Computed values

Task: estimate the r2SCAN+rVV10 result for Bi2SSeI2 (Pm, monoclinic) (remark: doubtful: it includes the strain energy of another functional's geometry).
Answer: heat of formation -0.62 eV atom⁻¹

Q: What does MACE-MPA-0 (machine-learned potential) give for InGaS3 (P61, hexagonal)?
A: The heat of formation is -0.64 eV atom⁻¹.

Task: estimate the r2SCAN meta-GGA result for GdNi3PdIn (R3m, rhombohedral).
Answer: N(E) within ~0.4 eV of E_F 0.689 states/eV per atom, spin polarisation near the Fermi level 13.65 % and largest local spin magnetic moment μ_spin 6.834 μ_B

Task: estimate the r2SCAN meta-GGA result for the MgCd2S3(10-10) surface (P-3m1, trigonal) (9.8 Å film).
Answer: ionization energy 5.32 eV

Task: estimate the DFT-LDA result for the ZnIn2GeN4(100) surface (I-42m, tetragonal) (4.8 Å film) (remark: doubtful: it includes the strain energy of another functional's geometry).
Answer: surface energy 2.62 J/m2

Measurements on Bi2Se3 (tetradymite type, R-3m) find a formation enthalpy of -140 kJ/mol (273 K).
Q: What does mBEEF give for Bi2Se3 (P21/m, monoclinic) (remark: doubtful: it includes the strain energy of another functional's geometry)?
A: The heat of formation is -0.31 eV atom⁻¹.

Task: estimate the r2SCAN meta-GGA result for molybdenum-site tungsten in ZrMo2B4 (C2/m, monoclinic) (1 in 10).
Answer: energy of substitution 0.18 eV

Task: estimate the HSE06 hybrid DFT result for selenium-site phosphorus in Sn3Ge4SeTe6 (R3m, rhombohedral) (1 in 4) (remark: doubtful: it includes the strain energy of another functional's geometry).
Answer: energy of substitution 1.15 eV

Task: estimate the HSE06 hybrid DFT result for a neutral Y vacancy (13-fold site) in Y8Ru (P-62m) (27-atom cell, Y-rich) (remark: doubtful: it includes the strain energy of another functional's geometry).
Answer: E_form 1.88 eV

Q: What does DFT (PBEsol) give for the PtAg3(11-20) surface (R-3m, rhombohedral) (8.4 Å film)?
A: The E_vac − E_F is 4.43 eV.

Q: What does DFT (PBEsol) give for a (100) film of RuCoNiAl (about 7 Å thick)?
A: The magnetic moment per atom is 0.61 μB/atom.

Q: What does DFT-LDA give for NiCo2Ge2 (Pmma)?
A: The N(E) within ~0.4 eV of E_F is 0.732 states/eV per atom.

Task: estimate the HSEsol result for the Rb2PdP2(100) surface (Cmcm, orthorhombic) (6.5 Å film).
Answer: calculated bandgap energy 1.14 eV

Task: estimate the rVV10 result for PtTa2S4Se2 (C2/m).
Answer: atomic volume 21.0 Å^3/atom

Task: estimate the HSE06 hybrid DFT result for the (11-20) surface of Ta3W3Mo (R3m) (4.5 Å film).
Answer: N(E) within ~0.2 eV of E_F 0.869 states/eV per atom

Q: What does r2SCAN meta-GGA give for the V5CoPt4(110) surface (P4/mmm, tetragonal) (3.8 Å film)?
A: The N(E) within ~0.2 eV of E_F is 1.240 states/eV per atom.